{"formula": "CaCo5O10", "sg": "#15", "xc": "r2SCAN+U", "formation energy from the elements [eV atom⁻¹]": -1.32}
{"formula": "Na4ZnP2", "sg": "#166", "xc": "r2SCAN+rVV10", "shear modulus [GPa]": 14, "Young's modulus [GPa]": 36}
{"formula": "BaLaHfIrS6", "sg": "#4", "xc": "HSEsol", "formation energy from the elements [eV atom⁻¹]": -1.72}
{"formula": "TaWMo2", "sg": "Fm-3m", "xc": "r²SCAN", "mean atomic volume [Å^3/atom]": 16.2}